{"compound": "AlPt3", "space_group": "#140", "method": "optPBE-vdW", "density of states N(E) averaged over approximately EF ± 0.4 eV [states/eV per atom]": 0.544}
{"compound": "IrWO4", "space_group": "I41md", "method": "AM05", "density of states N(E) averaged over approximately EF ± 0.4 eV [states/eV per atom]": 0.457, "maximum site-projected spin moment [μ_B]": 0.000}
{"compound": "La6Zn4AlSi", "space_group": "I4/mmm", "method": "HSE06", "density of states N(E) averaged over approximately EF ± 0.4 eV [states/eV per atom]": 0.689}
{"compound": "CuAsSe", "space_group": "#62", "method": "LDA", "density of states N(E) averaged over approximately EF ± 0.4 eV [states/eV per atom]": 0.144}
{"compound": "V4Ta5Hf3", "space_group": "#107", "method": "r2SCAN", "density of states N(E) averaged over approximately EF ± 0.4 eV [states/eV per atom]": 1.233, "maximum zone-centre phonon frequency ω_max of the modelled cell [cm⁻¹]": 264.2, "excess enthalpy over a mechanical mixture of P4/nmm Ta2V and P4/nmm Hf2V [meV atom⁻¹]": 43.29}
{"compound": "Al2ZnLaSi", "space_group": "#42", "method": "vdW-DF2", "density of states N(E) averaged over approximately EF ± 0.4 eV [states/eV per atom]": 0.498}
{"compound": "AlB2-type zirconium diboride", "space_group": "#191", "method": "GAM", "density of states N(E) averaged over approximately EF ± 0.4 eV [states/eV per atom]": 0.098, "unscreened plasma energy averaged over polarisation directions [eV]": 4.495, "ab-plane unscreened plasma frequency [eV]": 4.635, "c-axis Drude plasma frequency [eV]": 4.199, "product of resistivity and electron mean free path, averaged over directions [10⁻¹⁶ Ω m²]": 22.89, "in-plane ρλ product [10⁻¹⁶ Ω m²]": 21.13}
{"compound": "Ru4LuYGe2Si2", "space_group": "#38", "method": "r2SCAN", "density of states N(E) averaged over approximately EF ± 0.4 eV [states/eV per atom]": 0.456, "maximum zone-centre phonon frequency ω_max of the modelled cell [cm⁻¹]": 400.8, "excess enthalpy over a mechanical mixture of I4mm YRu2GeSi and I4mm LuRu2GeSi [meV atom⁻¹]": 1.001}
{"compound": "Al2TiIn3Sb6", "space_group": "#25", "method": "r2SCAN", "remark": "doubtful: the cell isn't fully relaxed", "density of states N(E) averaged over approximately EF ± 0.4 eV [states/eV per atom]": 0.205, "electron spin polarization in an energy window around EF [%]": 89.93, "maximum site-projected spin moment [μ_B]": 0.940}
{"compound": "Co2Ti2Y", "space_group": "#69", "method": "r2SCAN", "density of states N(E) averaged over approximately EF ± 0.4 eV [states/eV per atom]": 0.788}
{"compound": "B2 cobalt aluminide", "method": "PBEsol+SOC", "density of states N(E) averaged over approximately EF ± 0.4 eV [states/eV per atom]": 0.488}
{"compound": "Hf4Al2Si3Ge", "space_group": "Cm", "method": "PBEsol", "density of states N(E) averaged over approximately EF ± 0.4 eV [states/eV per atom]": 0.398, "maximum zone-centre phonon frequency ω_max of the modelled cell [cm⁻¹]": 437.3, "excess enthalpy over a mechanical mixture of Immm Hf2AlSi2 and Immm Hf2AlGe2 [meV atom⁻¹]": 3.526}
{"compound": "Ge4P5N3", "space_group": "#146", "method": "PBEsol", "density of states N(E) averaged over approximately EF ± 0.4 eV [states/eV per atom]": 0.211, "maximum zone-centre phonon frequency ω_max of the modelled cell [cm⁻¹]": 706.9}
{"compound": "AgPdSc", "space_group": "#42", "method": "BEEF-vdW", "density of states N(E) averaged over approximately EF ± 0.4 eV [states/eV per atom]": 0.556}
{"compound": "Ti5WC6", "space_group": "#187", "system": "lattice parameters set to WMo5C6 values", "method": "PBEsol", "density of states N(E) averaged over approximately EF ± 0.4 eV [states/eV per atom]": 0.497}
{"compound": "VTi4HfN6", "space_group": "#156", "method": "r2SCAN", "density of states N(E) averaged over approximately EF ± 0.4 eV [states/eV per atom]": 0.478}